optB88-vdW//r2SCAN+rVV10 run on pristine (100) surface of TiN, reaction [C6H5N]H* + Mn(iPr-amd)2 → [C6H5N]Mn(iPr-amd)* + HiPr-amd (Mn(iPr-amd)2 = bis(N,N'-diisopropylacetamidinato)manganese) at a full inhibitor layer of aniline (bound by aniline → C6H6N* + ½ H2; 4.5 per nm²), less one molecule per cell,, simulation cell cross-section 1.78 nm² (remark: not checked against measurements; the separated products may be too high) finished: ΔE, separated reactants → separated products = 0.91 eV
transition-state theory on optB88-vdW//r2SCAN+rVV10 run on bare (111) face of copper, bis(2,4-dimethylpentadienyl)ruthenium adsorbed on a full inhibitor layer of aniline (bound by aniline → C6H6N* + ½ H2; 5.4 per nm²), less one molecule per cell,, simulation cell cross-section 1.48 nm² (remark: not checked against measurements; with estimated vibrations) finished: log10 of the molecular desorption rate constant in s⁻¹ at 150 °C = 11.2, log10 of the molecular desorption rate constant in s⁻¹ at 250 °C = 12.7
transition-state theory on HSE06-D3(BJ)//r2SCAN+rVV10 run on a-SiO2 (4.1 OH/nm²), reaction C6H15Si* + H2O → C6H16OSi + H* at a full inhibitor layer of butyl(dimethylamino)dimethylsilane (bound by SiMe2(nBu)(NMe2) + H* → SiC6H15* + C2H7N; 2.1 per nm²), 1.45 nm² supercell, gas pressure 10 Pa (remark: r2SCAN+rVV10 missed its lab check on layers' densities and losses; a higher saddle may lie on the way; one patch of a glass that a learned potential made; the slab has a lower form) finished: Arrhenius activation energy of the surface reaction starting from the adsorbed state at 250 °C = 1.46 eV, log10 of the rate constant from the adsorbed state in s⁻¹ at 250 °C = -1.7, log10 kr (reverse reaction, kr in s⁻¹) at 250 °C = -0.6, log10 of the reactive sticking probability at 250 °C = -15.5
ωB97M-V//r2SCAN+rVV10 run on amorphous Si3N4 bearing 4.3 fluorine atoms and 4.3 NH groups per square nanometer, reaction F* + Hf(MeCp)2Me(OMe) → OMe* + Hf(MeCp)2MeF (Hf(MeCp)2Me(OMe) = methoxo(methyl)bis(methylcyclopentadienyl)hafnium), simulation cell cross-section 1.16 nm² (remark: not checked against measurements; its edge-sharing tetrahedra may be unusually reactive; one patch of a glass that a learned potential made; the slab has a lower form) finished: energy change of reaction from isolated reactants to adsorbed products = -1.28 eV, ΔE, separated reactants → separated products = -0.31 eV, product desorption energy = 0.97 eV
optB88-vdW//r2SCAN+rVV10 run on a-HfO2 (6.7 OH/nm²), reaction O-H* + GaCl3 → O-GaCl2* + HCl, simulation cell cross-section 1.19 nm² (remark: not checked against measurements; one patch of a glass that a learned potential made) finished: ΔE, separated reactants → separated products = -0.75 eV
rev-vdW-DF2//r2SCAN+rVV10 run on bare (110) face of tungsten, reaction Mo(NMe2)4 → Mo(NMe2)3* + NMe2* (Mo(NMe2)4 = tetrakis(dimethylamido)molybdenum) at a full inhibitor layer of aniline (bound by aniline → C6H6N* + ½ H2; 2.7 per nm²), simulation cell cross-section 1.48 nm² (remark: not checked against measurements; from a constrained structure, not a true saddle; its electronic state is in doubt) finished: ΔETS (vs. separated reactants) = 3.39 eV, Ea from the adsorbed state = 4.10 eV, transition-state destabilization by the inhibitor (positive if raised), inhibited minus uninhibited surface at their respective best sites = 7.63 eV
r2SCAN+rVV10 run on Ru(0001), with a quarter layer of O in hcp hollows (2×2), reaction Hf(NMe2)4 → C8H23HfN4* + H* (by C-H scission, on the surface's metal atoms; Hf(NMe2)4 = tetrakis(dimethylamido)hafnium) at a full inhibitor layer of aniline (bound by aniline → C6H6N* + ½ H2; 4.0 per nm²), 1.76 nm² cell finished: Bader charge on the reacting Ru atom in the transition state = 0.26 e, Bader charge on the reacting C atom in the transition state = 0.57 e, Bader charge on the reacting H atom in the transition state = -0.16 e
transition-state theory on optB88-vdW//r2SCAN+rVV10 run on wurtzite CoO(0001) with 5.7 bridging OH per nm² (a model of cobalt's native oxide), carrying the product of Ru(tmm)(CO)3 → C7H5O3Ru* + H* (by C-H scission, and then H2O leaves to the gas, taking the surface's OH with it), reaction Ru(CO)3(C4H5)* + H2 → Ru(CO)2(C4H5)(H2)* + CO, 1.40 nm² supercell, gas pressure 10 Pa (remark: not checked against measurements; a lower path may exist; the precursor's own reaction is doubtful; this method nearly closes the oxide's gap) finished: log10 of the net turnover frequency in s⁻¹ at 150 °C, neglecting competing reactions = -12.5, log10 of the net turnover frequency in s⁻¹ at 250 °C, neglecting competing reactions = -9.6, log10 of the net turnover frequency in s⁻¹ at 350 °C, neglecting competing reactions = -7.5, log10 of the net turnover frequency in s⁻¹ at 450 °C, neglecting competing reactions = -6.1
rev-vdW-DF2//r2SCAN+rVV10 run on amorphous-like RuO2 layer on Ru(0001) with 3.8 surface OH per nm² (modelling Ru's native oxide), reaction Mo(NtBu)2(NMe2)2 → Mo(NtBu)2(NMe2)* + NMe2* (Mo(NtBu)2(NMe2)2 = bis(tert-butylimido)bis(dimethylamido)molybdenum), simulation cell cross-section 1.57 nm² (remark: r2SCAN+rVV10 missed its lab check on barriers; its electronic state is in doubt; one patch of a glass that a learned potential made) finished: ΔETS (vs. separated reactants) = -0.84 eV
transition-state theory on HSE06-D3(BJ)//r2SCAN+rVV10 run on amorphous Al2O3 with 7.2 OH per nm², reaction WOCl4 → WOCl3* + Cl* at a full inhibitor layer of aniline (bound by aniline + OH* → C6H6N* + H2O; 4.5 per nm²), less one molecule per cell,, 1.11 nm² cell, gas at 10 Pa (remark: not checked against measurements; from a constrained structure, not a true saddle; its electronic state is in doubt; one patch of a glass that a learned potential made; the slab has a lower form; with estimated vibrations) finished: log10 of the rate constant from the adsorbed state in s⁻¹ at 400 °C = -2.9
r2SCAN+rVV10 run on hydroxylated h-La2O3(0001) with 10.0 OH nm⁻², reaction O-H* + Ru(dmbd)(CO)3 → O-Ru(CO)3(dmbd·H)* (Ru(dmbd)(CO)3 = tricarbonyl(2,3-dimethylbutadiene)ruthenium), simulation cell cross-section 1.20 nm² (remark: other bonds change too; the slab has a lower form; the surface has many forms, and lower ones may exist) finished: d_H-C (new bond, product state) = 1.11 Å, d_Ru-O (new bond, product state) = 1.97 Å
r2SCAN+rVV10 run on bare cubic TaN(100), distorted, reaction HfCp2Cl2 → Hf(C5H5)Cl2* + C5H5* (HfCp2Cl2 = dichlorobis(cyclopentadienyl)hafnium), 1.54 nm² cell (remark: this method missed its lab check on barriers; a higher saddle may lie on the way; a structure isn't fully relaxed; the ideal slab's distortion is peculiar to this cell; the saddle covers only part of the step) finished: ΔETS (vs. separated reactants) = -2.15 eV
rev-vdW-DF2//r2SCAN+rVV10 run on H-covered Si0.5Ge0.5(100)-(2×1) in which both atoms of every dimer carry one H each, reaction Si-H* + HfCp(NMe2)3 → Si-Hf(C5H5)(NMe2)2* + HNMe2 (HfCp(NMe2)3 = (cyclopentadienyl)tris(dimethylamido)hafnium), simulation cell cross-section 1.22 nm² (remark: r2SCAN+rVV10 missed its lab check on barriers; one random arrangement of the alloy) finished: Ea from the adsorbed state = 0.55 eV, ΔETS (vs. separated reactants) = -0.08 eV
optB88-vdW//r2SCAN+rVV10 run on bare (110) face of molybdenum, reaction MoO2Cl2 → MoO2Cl* + Cl* at a full inhibitor layer of pinacolborane (bound by HBpin → BC6H12O2* + ½ H2; 2.6 per nm²), simulation cell cross-section 1.54 nm² (remark: not checked against measurements; the top may be a constrained point on the way into the layer) finished: ΔETS (vs. separated reactants) = 0.33 eV
transition-state theory on optB88-vdW//r2SCAN+rVV10 run on Si(110):H with one Si–H bond per top-layer atom, tricarbonyl(trimethylenemethane)ruthenium adsorbed, simulation cell cross-section 1.25 nm² (remark: not checked against measurements) finished: log10 of the molecular desorption rate constant in s⁻¹ at 150 °C = 12.1, log10 of the molecular desorption rate constant in s⁻¹ at 250 °C = 13.0
r2SCAN+rVV10 run on a-WO3 surface (4.1 OH nm⁻²) representing the native oxide of tungsten, reaction O-H* + MoCl5 → O-MoCl4* + HCl at a full inhibitor layer of ethanol (bound by EtOH + OH* → C2H5O* + H2O; 3.4 per nm²), simulation cell cross-section 1.46 nm² (remark: not checked against measurements; a surface atom is drawn up, over an unknown barrier; one patch of a glass that a learned potential made) finished: ΔE, separated reactants → separated products = 0.05 eV